{"formula": "orthorhombic Cs2Te3", "sg": "Cmc2_1", "case": "-1% uniaxial deformation along [100]", "xc": "r²SCAN", "harmonic average of the effective mass of holes over crystal directions [m0]": 1.217, "strain energy [meV atom⁻¹]": 0.277, "uniaxial tensile stress (negative in compression) [GPa]": -0.169}
{"formula": "rhombohedral F", "sg": "R-3m", "case": "under 8 GPa", "xc": "r2SCAN+D4", "remark": "doubtful", "harmonic average of the effective mass of holes over crystal directions [m0]": 2.776}
{"formula": "orthorhombic Zn4SSe3", "sg": "Amm2", "case": "-1% uniaxial deformation along [010]", "xc": "r²SCAN", "harmonic average of the effective mass of holes over crystal directions [m0]": 0.307, "strain energy [meV atom⁻¹]": 0.672, "uniaxial tensile stress (negative in compression) [GPa]": -0.917}
{"formula": "tetragonal ScSiGeTaO8", "sg": "I-4m2", "case": "under biaxial strain of +0.8% in the (001) plane", "xc": "r²SCAN", "harmonic average of the effective mass of holes over crystal directions [m0]": 2.886, "strain energy [meV atom⁻¹]": 1.394, "average in-plane normal stress (+ tensile, − compressive) [GPa]": 2.975}
{"formula": "triclinic C2H6N10O2", "sg": "P-1", "xc": "rVV10", "remark": "doubtful", "harmonic average of the effective mass of holes over crystal directions [m0]": 3.763}
{"formula": "rhombohedral LaH2Br", "sg": "R-3m", "xc": "LDA", "harmonic average of the effective mass of holes over crystal directions [m0]": 0.540}
{"formula": "trigonal AlSiO3", "sg": "P-31m", "case": "+1.5% biaxial strain in (0001), no Poisson relaxation", "xc": "r²SCAN", "harmonic average of the effective mass of holes over crystal directions [m0]": 0.851, "strain energy [meV atom⁻¹]": 6.712, "average in-plane normal stress (+ tensile, − compressive) [GPa]": 6.886}
{"formula": "monoclinic Cu2MgSnS2Se2", "sg": "C2", "xc": "GAM", "harmonic average of the effective mass of holes over crystal directions [m0]": 0.319}
{"formula": "antifluorite Mg2C", "case": "under biaxial strain of -1.5% in the (001) plane", "xc": "PBEsol", "harmonic average of the effective mass of holes over crystal directions [m0]": 0.675, "strain energy [meV atom⁻¹]": 5.611, "average in-plane normal stress (+ tensile, − compressive) [GPa]": -4.605}
{"formula": "orthorhombic BaCaHgP2", "sg": "Cmc2_1", "xc": "PBEsol", "harmonic average of the effective mass of holes over crystal directions [m0]": 0.231}
{"formula": "rhombohedral La2NiCdO6", "sg": "R-3", "case": "using the La2NiZnO6 cell parameters", "xc": "LDA", "remark": "doubtful", "harmonic average of the effective mass of holes over crystal directions [m0]": 3.111}
{"formula": "rhombohedral CsSrCaO6Cl", "sg": "R3", "xc": "r²SCAN", "remark": "doubtful", "harmonic average of the effective mass of holes over crystal directions [m0]": 4.650}
{"formula": "monoclinic Ir2As3N", "sg": "P2_1", "xc": "r²SCAN", "remark": "doubtful", "harmonic average of the effective mass of holes over crystal directions [m0]": 0.628}
{"formula": "triclinic C6H18N8O6Se2", "sg": "P-1", "xc": "r2SCAN+D3(BJ)", "remark": "doubtful", "harmonic average of the effective mass of holes over crystal directions [m0]": 8.730}
{"formula": "tetragonal GeS2", "sg": "I-42d", "xc": "r²SCAN", "remark": "doubtful", "harmonic average of the effective mass of holes over crystal directions [m0]": 0.665}
{"formula": "rhombohedral Lu6TeO12", "sg": "R-3", "case": "using the Sc6TeO12 cell parameters", "xc": "PBEsol", "harmonic average of the effective mass of holes over crystal directions [m0]": 2.182}
{"formula": "rhombohedral Pb4SnSTe4", "sg": "R-3m", "xc": "r²SCAN", "harmonic average of the effective mass of holes over crystal directions [m0]": 0.140}
{"formula": "LiHfPtGa", "sg": "F-43m", "xc": "LDA", "harmonic average of the effective mass of holes over crystal directions [m0]": 0.629}
{"formula": "monoclinic PbGe2Cl6", "sg": "C2/m", "case": "uniaxially strained by -3% along [100], zero transverse strain", "xc": "LMBJ", "harmonic average of the effective mass of holes over crystal directions [m0]": 2.696}
{"formula": "tetragonal K2UO4", "sg": "I4/mmm", "xc": "revTPSS", "remark": "doubtful", "harmonic average of the effective mass of holes over crystal directions [m0]": 5.037}
{"formula": "tetragonal Rb2SBr4", "sg": "I4/mmm", "case": "[100]–[001] shear strain: +4.5%", "xc": "HSE06", "remark": "doubtful: two programs disagree under PBEsol", "harmonic average of the effective mass of holes over crystal directions [m0]": 7.031}
{"formula": "hexagonal SrNiO3", "case": "+1.5% uniaxial deformation along [1-100]", "xc": "r²SCAN", "remark": "doubtful", "harmonic average of the effective mass of holes over crystal directions [m0]": 3.757}
{"formula": "Cs3Rb2CuBiSb", "sg": "R3m", "case": "at 4 GPa", "xc": "r²SCAN", "harmonic average of the effective mass of holes over crystal directions [m0]": 0.985}
{"formula": "orthorhombic Al5PAs3Sb", "sg": "Imm2", "xc": "rev-vdW-DF2", "remark": "doubtful", "harmonic average of the effective mass of holes over crystal directions [m0]": 0.391}
{"formula": "tetragonal Zr2Pt2GaBi", "sg": "I-42d", "xc": "r²SCAN", "harmonic average of the effective mass of holes over crystal directions [m0]": 0.451}
{"formula": "InScN2", "sg": "Pmc21", "case": "on the lattice of InGaN2", "xc": "PBEsol", "harmonic average of the effective mass of holes over crystal directions [m0]": 1.461, "G_VRH [GPa]": 30.75, "isotropic Young's modulus in the Voigt–Reuss–Hill (VRH) scheme [GPa]": 88.09, "Poisson's ratio (Hill)": 0.432, "speed of sound (longitudinal, polycrystalline) [km s⁻¹]": 6.629}
{"formula": "rhombohedral HgBeS2", "sg": "R3m", "xc": "PBEsol", "harmonic average of the effective mass of holes over crystal directions [m0]": 0.332, "G_VRH [GPa]": 28.71, "isotropic Young's modulus in the Voigt–Reuss–Hill (VRH) scheme [GPa]": 75.80, "C11 [GPa]": 94.96, "C12 [GPa]": 43.35}
{"formula": "trigonal Pb2CdCl6", "sg": "P-31m", "xc": "r2SCAN+rVV10", "harmonic average of the effective mass of holes over crystal directions [m0]": 1.001}
{"formula": "trigonal FeSn2C6P6", "sg": "P-31m", "xc": "rVV10", "harmonic average of the effective mass of holes over crystal directions [m0]": 0.878, "G_VRH [GPa]": 9.08, "isotropic Young's modulus in the Voigt–Reuss–Hill (VRH) scheme [GPa]": 24.43, "Poisson's ratio (Hill)": 0.345, "speed of sound (longitudinal, polycrystalline) [km s⁻¹]": 3.721}
{"formula": "tetragonal YbH4As2", "sg": "I4_1/amd", "xc": "r²SCAN", "remark": "4f levels left out", "harmonic average of the effective mass of holes over crystal directions [m0]": 0.595}
{"formula": "NaGeBiTe3", "sg": "P3m1", "case": "+1% uniaxial strain along [0001]", "xc": "r²SCAN", "harmonic average of the effective mass of holes over crystal directions [m0]": 0.458, "strain energy [meV atom⁻¹]": 0.350, "uniaxial tensile stress (negative in compression) [GPa]": 0.379}
{"formula": "TaNb2VO10", "sg": "Cm", "case": "at 4 GPa", "xc": "r²SCAN", "harmonic average of the effective mass of holes over crystal directions [m0]": 1.986}